At the PET-OMat-S (machine-learned potential) level, a scandium atom occupying a tin lattice site (ScSn) in BaO6PbSn2 (I-42m) (1/6 substitution) shows a substitution energy E_sub of -3.86 eV. At the PBE+D3 level, a sheet of tetradymite-type Sb2SeTe2 (number of layers: 2) shows an IP of 4.72 eV. At the DFT (r2SCAN) level, the (110) face of rutile-type O2W (thickness t = 7.0 Å) shows a specific surface energy of 1.68 J/m². At the HSEsol level, a sheet of 1T-Se2Sn (P-3m1) (number of layers: 2) shows an IP of 6.51 eV. At the RPBE level, Ru2TaTi (P4/mmm) (remark: doubtful: it includes the strain energy of another functional's geometry) shows a heat of formation of -0.51 eV/atom. According to PBE+D3(BJ), a sheet of 1T-HfSe2 (P-3m1) (1L) has an IP of 5.48 eV. At the DFT-PBEsol level, the (010) face of BaBiSr (Imm2) (thickness t = 10.4 Å) shows a work function φ of 2.38 eV. At the WC level, ordered Hf0.2Ti0.8N (Immm) shows a D(E) averaged from about 0.4 eV below to about 0.4 eV above E_F of 0.402 states/eV per atom. According to DFT-PBEsol, a (0001) film of Cu (~8 Å thick, outermost Cu replaced by Rh) has a work function φ of 5.59 eV. At the DFT (r2SCAN) level, the (110) surface of rutile GeO2 (P42/mnm) (9.5 Å film) shows an IP of 8.04 eV. According to DFT-PBE, the (001) face of B3Fe4 (C2/c) (thickness t = 11.2 Å) has a specific surface energy of 3.31 J/m². At the B3LYP level, a neutral Sc-on-In antisite in ScInAl2N4 (I-4) (32-atom cell) shows a calculated largest eigenvalue gap in the neighborhood of the Fermi level of 4.457 eV and a calculated energy gap between occupied and unoccupied states of 4.457 eV.